First-principles data

Calculations on AlSi2TaO8 (I-4m2) with SevenNet-0 (machine-learned potential) yield a ΔEf of -2.73 eV atom⁻¹. With MS2, we obtain for ordered In0.5Al0.25Ga0.25Sb (Pm) (remark: doubtful: it includes the strain energy of another functional's geometry) a ΔEf of -0.12 eV atom⁻¹. With DFT (PBE), we obtain for C substituting for As (site 2 of 5) in InGa4As5 (Cm) (1 in 15) an a-axis lattice constant of 7.081 Å, a lattice constant b of 4.089 Å, a lattice parameter c of 16.79 Å, an average nearest-neighbor distance at the 4-coordinate dopant site of 2.160 Å and a volume change per atom of -4.333 %. With r2SCAN meta-GGA, we obtain for Ta2WMo2 (010) (Fmmm) (9.1-Å-thick slab) an electronic DOS in a window of about ±0.2 eV centered on the Fermi energy of 0.717 states/eV per atom. With r2SCAN meta-GGA, we obtain for ordered Al1.5Ga0.5O3 (Cm) (remark: doubtful: it includes the strain energy of another functional's geometry) a ΔEf of -2.95 eV atom⁻¹. With DFT-LDA, we obtain for ordered Sn0.5Ge0.5SSe (Pm) (remark: doubtful: the gap is so narrow that the bands may be crossed or inverted) a calculated Eg^dir of 0.205 eV. With optB88-vdW, we obtain for a free-standing 2D crystal of ordered Hf0.5Zr0.5SeTe (Pm) (1 ML) a cleaving energy of 0.39 J/m². Calculations on a bismuth dopant on a zirconium site in Ba2ZrSnO6 (P4/mmm) (1-in-4 replacement) with r2SCAN meta-GGA (remark: doubtful: the moment doesn't fit the electron count, so bands are partly filled on this k-mesh) yield a total magnetic moment per cell of 0.779 μB and a largest atomic spin magnetic moment of 0.163 μB. Calculations on a zinc dopant on an aluminum site (site 3 of 5) in ordered W0.5Mo0.5Al5 (P312) (1-in-30 replacement) with DFT (PBE) (remark: doubtful: it includes the strain energy of another functional's geometry) yield an energy of substitution of 0.46 eV. With DFT (PBEsol), we obtain for Fe substituting for Ti in BaSrTi2O6 (Pm) (1 in 8) a calculated maximum bandgap in the neighbourhood of the Fermi energy of 0.678 eV and a calculated electronic gap between occupied and empty levels of 0.000 eV. Experimentally, Ba0.5Sr0.5TiO3 (alloy, Pm-3m) has an optical gap of 3.96 eV (film). With HSE06@PBE, we obtain for a neutral Te vacancy in defect chalcopyrite CdGa2Te4 (I-4) (35-atom cell) a calculated maximum bandgap in the neighbourhood of the Fermi energy of 1.469 eV and a calculated electronic gap between occupied and empty levels of 1.469 eV. With DFT-LDA, we obtain for MnFe (110) (Pm-3m) (9.7-Å-thick slab) (remark: doubtful) a net magnetization of 1.13 μ_B/atom. With RPBE, we obtain for L10 NiFe (110) (8.7-Å-thick slab) an electronic DOS in a window of about ±0.2 eV centered on the Fermi energy of 0.841 states/eV per atom, a spin polarization near EF of -60.90 % and a largest atomic spin magnetic moment of 2.922 μB. With MACE-MPA-0 (machine-learned potential), we obtain for PtCoAl (I4mm) a cell volume per atom of 13.1 Å^3/atom. Calculations on PtCuAl4 (I422) with DFT (PBEsol) yield an a-axis lattice constant of 6.097 Å, a lattice parameter c of 4.946 Å, a crystal density of 6.621 g cm⁻³, a nearest-neighbor distance averaged over all atoms of 2.566 Å and a minimum nearest-neighbour distance of 2.473 Å. With DFT (PBE), we obtain for Ga5As4Sb (Cm) a minimum optical phonon frequency ω_min at the Γ point (imaginary modes negative) of 54.09 cm^-1.